{"compound": "alpha-aluminum(III) oxide", "space_group": "#167", "system": "H_i-Zr_Al complex, ground-state structure at each charge state q", "method": "DFT-HSE06", "remark": "not checked against measurements", "relaxation volume (charge -1, Fermi level at the valence band top) [Å³]": 15.7, "relaxation volume (charge -1, Fermi level at the conduction band bottom) [Å³]": 7.5}
{"compound": "hexagonal gallium mononitride", "system": "Li_Ga-Fe_Ga complex, ground-state structure at each charge state q", "method": "DFT-r2SCAN", "remark": "the spin is unsure; not checked against measurements", "relaxation volume (charge 0) [Å³]": 0.7, "slope of the formation energy with tensile biaxial strain in the (001) plane (charge 0) [meV/%]": -10, "slope of the formation energy with tensile strain under uniaxial stress along [100] (charge 0, minimum over orientations) [meV/%]": -13, "slope of the formation energy with tensile strain under uniaxial stress along [100] (charge 0, maximum over orientations) [meV/%]": 16}